At the transition-state theory on r2SCAN-D4//PBE0-D3(BJ) level, the gas-phase reaction TiCp(OMe)3 + H2O → TiCp(OH)(OMe)2 + MeOH (remark: not checked against measurements; the barrier from the reactants' complex may be much higher) shows a log10(k_obs/s⁻¹) under pseudo-first-order conditions, 100 Pa co-reactant, 200 °C of -0.9, a log10(k_obs/s⁻¹) under pseudo-first-order conditions, 100 Pa co-reactant, 300 °C of -0.5 and a log10(k_obs/s⁻¹) under pseudo-first-order conditions, 100 Pa co-reactant, 400 °C of -0.1.
At the r2SCAN-D4//ωB97X-D3(BJ) level, the reactant complex of the gas-phase oxidative addition Ni(CO)3 + CH3OH → NiH(CH3O)(CO)3 (singlet) (remark: not checked against measurements) shows a ΔH(298 K) relative to separated reactants of -43.5 kJ/mol.
According to LAK on r2SCAN geometries, an In atom (bonded to 6 O at 2.09 to 2.25 Å) in In-Ga-Zn oxide (amorphous, 4:1:1 metal atomic ratio) (defect-free, melt-quenched sample 1) (remark: such values missed their lab check, which had only other elements; a learned potential made the glass) has a C_Q(¹¹⁵In) of -164 MHz.
At the rev-vdW-DF2 level, the reaction AlHF2* → AlHF* + F* on Mo(110) (remark: this method puts whole depositions too far uphill; a bond is so stretched that an adsorbate may be little more than its pieces) shows a ΔE_rxn (species adsorbed separately) of 0.49 eV.
At the r2SCAN level, interstitial O in monoclinic HfO2 in P21/c (net spin 0 μB at charge 0 and 1 μB at charge -1) (remark: a lower electronic state was found; one charge is never the lowest (negative U); one vibration describes it poorly; the host also self-traps holes; from an extrapolated curve; such barriers missed their lab check, and real ones can be far lower) shows a Marcus activation energy for hole capture by the defect in charge state -1 of 0.07 eV.
At the PBE0-D3(BJ)/SMD//B3LYP-D4 with 12 explicit outer waters level, CH4N2S binding to [Ga(H2O)6]³⁺ in water (giving [Ga(CH4N2S)(H2O)5]³⁺ + H2O) (ligand, in any protonation state: thiourea) (remark: the same calculation in ωB97M-V/SMD missed its lab check; the method's mean absolute error on like measurements is 2.2 log units; a structure keeps a stray imaginary mode) shows a binding constant expressed as log10 K at 25 °C of -2.5.
According to RPBE ΔSCF on r2SCAN+rVV10 geometries, a C atom (bonded to H and 2 C, and to Ir of the surface; C-C 1.42 to 1.49 Å, C-surface Ir 2.23 Å) of intact adsorbed pyrrole on Ir(111)-(2×2) with 0.25 ML of O in fcc sites (surface coverage 0.98 nm⁻²) (remark: not checked against measurements; a bond of the surface opens) has a core-level C 1s binding-energy shift (relative to C bonded to H and 2 C in gaseous pyrrole, after adding the adsorbate-free surface's work function) of -0.09 eV.
At the PBEsol on rescaled r2SCAN geometries level, a pair of substitutional zinc (replacing copper) and interstitial carbon atoms in cubic Cu in Fm-3m (cell with 108 lattice sites, defect–defect distance 2.03 Å, 4 bridging host atoms, C 5-fold coordinated to Cu) (remark: not checked against measurements) shows an E_bind (> 0 attractive, < 0 repulsive) of -0.270 eV.
At the HSE06 ΔSCF on r2SCAN geometries level, an O atom (neighbours Ga at 1.90 Å (which has 4 O), Zn at 1.96 Å (3 O), Zn at 2.08 Å (4 O), In at 2.26 Å (5 O); 2.98 Å from the defect) at an O vacancy (charge +2; the missing O was bonded to 1 In and 2 Zn; nearest metals Zn at 2.2 Å, In at 2.6 Å, Zn at 2.9 Å, Zn at 3.2 Å and In at 3.2 Å) in amorphous In-Ga-Zn oxide (In:Ga:Zn = 3:1:2) (remark: not checked against measurements; a learned potential made the glass; without the cell's charged background, about 0.2 eV higher per unit of positive charge) shows a XPS chemical shift ΔE_b of the O 1s level relative to its mean in the defect-free film of 1.27 eV.
According to ωB97M-V//ωB97X-D3(BJ) (ωB97X-V for some structures), the gas-phase reaction MoOF4 + cyclo[NHSiH2NHSiH2] → Mo(cyclo[NSiH2NHSiH2])(OH)F4 (second reactant: a molecular model of a silazane ring of two Si; surface modeled: silicon nitride) (remark: not checked against measurements; a structure keeps a stray imaginary mode) has an enthalpy of reaction at 298 K of 38.5 kJ/mol, a ΔG of reaction at 100 °C and 1 bar of 102.0 kJ/mol, a ΔG of reaction at 200 °C and 1 bar of 119.6 kJ/mol, a ΔG of reaction at 300 °C and 1 bar of 137.1 kJ/mol and a ΔG of reaction at 400 °C and 1 bar of 154.4 kJ/mol.
According to r2SCAN+rVV10//rev-vdW-DF2, AlB2-type TiB2 (remark: not checked against measurements) has an E_f of -1.14 eV per atom. Experiment gives TiB2 (P6/mmm) a formation enthalpy of -71 kcal/mol (C32, hexagonal).
At the LAK ΔSCF on r2SCAN geometries level, an In atom (neighbours O at 2.16, 2.18, 2.19 and 2.33 Å; H at 1.73 Å; nearest metal In at 3.16 Å; 1.73 Å from the defect) at interstitial H (charge -1; as H on metal; nearest metals In at 1.7 Å, Ga at 3.1 Å, Ga at 3.5 Å, Zn at 3.7 Å and Ga at 3.7 Å) in low-density a-InGaZnO4 (ρ = 5.24 g/cm³) (remark: not checked against measurements; a learned potential made the glass; usually not the lowest form at this charge; without the cell's charged background, about 0.2 eV higher per unit of positive charge) shows a XPS chemical shift ΔE_b of the In 3d level relative to its mean in the defect-free film of 0.41 eV.
According to CCSD(T)//ωB97X-D3(BJ), the gas-phase dissociative ionization e⁻ + SiMeBr3 → SiBr3⁺ + CH3 + 2 e⁻ (remark: not checked against measurements) has a thermochemical threshold at 0 K of 11.43 eV.
At the PBE0-D3(BJ)//ωB97X-D3(BJ) level, the gas-phase dissociative ionization e⁻ + MoOCl(NEt2) → MoCl(NEt2)⁺ (rearranged) + O + 2 e⁻ (remark: not checked against measurements; a ground state's spin is unsure) shows a thermochemical threshold at 0 K of 12.87 eV.
At the HSE06-D3//r2SCAN+rVV10 level, AlCl3 adsorbate on a substrate-free WS2 monolayer (non-dissociative adsorption, θ = 0.72 nm⁻²) (remark: not checked against measurements; counts from the monomer, though the vapour can be largely dimers) shows an E_ad (negative values indicate attraction to the surface) of -1.09 eV.
According to rev-vdW-DF2, COOH* → COH* + O* on Ru(10-15) (remark: not checked against measurements) has a ΔE_rxn (species adsorbed separately) of -0.60 eV.